Formula	Space group	Case	Theory	Remark	Result
zinc-blende SiGe	F-43m	Ga on Si's site next to interstitial H, an ordered alloy, charge -1, spin 1/2, about Cs symmetry, nucleus: Ge with 1 H at 1.72 Å, 2 Si at 2.36 Å and 1 Ga at 2.40 Å, 3.29 Å from the atom with the most spin	PBEsol on HSE06 geometries	this charge is never the stable one; probably depends on the cell's size; the isotropic part lacks core polarization	isotropic ⁷³Ge hyperfine constant -18.4 MHz; ⁷³Ge axial hyperfine parameter b (defined by A∥ = a + 2b) -5.78 MHz
C	Fd-3m	Ge on C's site next to O on C's site, charge -1, spin 1/2, about C1 symmetry, nucleus: C with 4 C at 1.48 to 1.56 Å, 1.48 Å from the atom with the most spin	HSE	-	smallest-magnitude principal component of the carbon-13 HFC tensor -22.8 MHz; middle principal component of the carbon-13 HFC tensor (ordered by magnitude) -27.0 MHz; principal ¹³C hyperfine coupling constant of largest magnitude -28.0 MHz; core-polarization correction to the ¹³C Fermi-contact hyperfine coupling 2.99 MHz